First-principles data

compound, space group, case, observed, method, remark, static dielectric constant κ
O3-NaCoO2, -, -0.5% strain applied along the [1-100] axis, -, PBEsol, doubtful, 11.0
tetragonal Cs2UO4 (cesium uranium oxide), I4/mmm, -, -, r²SCAN, -, 11.9
trirutile-type Li2TiF6, -, at 3 GPa, -, PBEsol, -, 7.9
cubic LiNbRuSi (lithium niobium ruthenium silicide), F-43m, -, -, GAM, -, 37.3
rhombohedral Rb4CdAs2 (rubidium cadmium arsenide), R-3m, -, -, PBEsol, doubtful, 8.7
rhombohedral Rb2K2HgP2 (rubidium potassium mercury phosphide), R-3m, -, -, PBEsol, doubtful, 8.8
tetragonal MgZn2O3 (magnesium zinc oxide), I-4m2, -, -, PBEsol, -, 8.3
monoclinic Cs2U2O7 (cesium uranium oxide), C2/m, +2.25% biaxial strain parallel to (001), -, r²SCAN, -, 15.9
4H-GeC, P63mc, -1.5% strain applied along the [0001] axis, -, PBEsol, -, 10.9
rhombohedral BaB2O4, R3c, -, "static permittivity = 6.7 (β, in the basal plane, constant stress)", r²SCAN, -, 7.6
monoclinic CsUO3Br, P21/m, "uniaxial strain ∥ [010]: +3%, transverse dimensions constant", -, r²SCAN, -, 10.4
ZnInGaSe2Te2, C2, -, -, PBEsol, doubtful, 12.6
tetragonal BaNaSeF, P4/nmm, -, -, PBEsol, -, 11.4
tetragonal GeCO4, I-4, -, -, PBEsol, -, 6.1
cubic CdS, F-43m, -, "CdS (wurtzite, zincblende): static permittivity = 8.9 (300 K)", PBEsol, doubtful, 9.9
monoclinic Na5NpO6 (sodium neptunium oxide), C2/m, +0.75% biaxial strain parallel to (100), -, r²SCAN, -, 12.0
cubic CaTiIrAl intermetallic, F-43m, -, -, PBEsol, doubtful, 45.7
rhombohedral KNbO3, R3m, -1% biaxial strain in the (10-10) plane, "unstrained KNbO3 (perovskite, Amm2): static permittivity = 700 (298 K)", PBEsol, -, 67.5
trigonal ordered Ga0.5Al0.5P, P3m1, -, -, PBEsol, -, 11.6
orthorhombic C8O4S2, Pnnm, -, -, r2SCAN+D4, -, 4.9
tetragonal SrTiO3, -, "(001) biaxial strain, ε∥ = -3%, ε⊥ = 0", "unstrained SrTiO3 (tetragonal perovskite, I4/mcm): static permittivity = 20000 (4 K, low-temperature saturation value, quantum paraelectric)", PBEsol, doubtful, 249.4
tetragonal Cs3Au2I (cesium gold iodide), P4/mmm, -, -, PBEsol, -, 8.7
half-Heusler HfNiSn, F-43m, -, -, PBEsol, doubtful, 25.5
monoclinic Cs6H4ClF, C2/m, -, -, r2SCAN+D3(BJ), -, 8.6
orthorhombic Lu3Si5N9O, Pbcm, -, -, PBEsol, -, 17.9
tetragonal AuAlS2 (gold aluminum sulfide), P42/m, -, -, PBEsol, doubtful: it relaxed to a cell whose proportions differ from the given one's by over 8%, 6.2
orthorhombic Y3In2N5 (yttrium indium nitride), Immm, -, -, PBEsol, doubtful, 53.2
orthorhombic Li2PdSe2 (lithium palladium selenide), Cmc21, -, -, PBEsol, doubtful, 28.6
Ge2SiN4, Fd-3m, "-2.25% biaxial strain in the (001) plane, other dimensions held", -, PBEsol, -, 14.6
cubic LiNbPtZn intermetallic, F-43m, -, -, PBEsol, doubtful, 37.1
Li3CrO3H3, R3, -, -, PBEsol, -, 12.8
rhombohedral InBN2, R3m, using the GaBN2 cell parameters, -, PBEsol, -, 15.6